Calculated properties

MACE-MPA-0 (machine-learned potential) run on tetragonal B1 Pt2 (P4/mmm, #123) finished: K_0 = 265 GPa
PBEsol+D3(BJ) run on rhombohedral As1 H1 Sr1 (R3m, #160) finished: K_0 = 43 GPa
PET-OMat-S (machine-learned potential) run on ZrTiMn2Co2 (P-4m2), 2 + 2 superlattice finished: K_0 = 145 GPa
PET-MAD-S 1.6 (machine-learned potential) run on RhAuCd4 (P4/mmm) finished: K_0 = 73 GPa
PET-OMAD-S (machine-learned potential) run on B8 BaO finished: K_0 = 71 GPa [observed: BaO (Fm-3m): bulk modulus = 74.06 GPa (298 K, isothermal)]
vdW-DF-cx run on tetragonal ordered InSb0.5As0.5 (P4/mmm, #123), 1 + 1 superlattice finished: K_0 = 59 GPa
MACE-MPA-0 (machine-learned potential) run on tetragonal Au1 Mg1 Pt1 Ta1 (P4mm, #99), 3 + 3 superlattice finished: K_0 = 137 GPa
PET-MAD-S 1.6 (machine-learned potential) run on tetragonal Na1 Po1 S2 (I4_1/amd, #141) finished: K_0 = 49 GPa
MACE-MPA-0 (machine-learned potential) run on tetragonal ordered Cr2Mn3Al0.5In0.5 (P4/mmm, #123), 1 + 1 superlattice finished: K_0 = 122 GPa
SevenNet-l3i5 (machine-learned potential) run on Yb4Bi2O (I4/mmm) finished: K_0 = 53 GPa
hybrid DFT (HSE06) run on tetragonal Cu6 In1 Sn1 (P4/nmm, #129), 2 + 2 superlattice finished: K_0 = 108 GPa
PET-MAD-S 1.6 (machine-learned potential) run on rhombohedral ordered Ta1.5Nb1.5Te (R-3, #148), 2 + 2 superlattice finished: K_0 = 167 GPa
PET-OMat-S (machine-learned potential) run on orthorhombic Co4 Fe1 Pt1 (Amm2, #38) finished: K_0 = 154 GPa
DFT (LDA) run on cubic Ir1 Mg1 V1 Zn1 (F-43m, #216) finished: K_0 = 179 GPa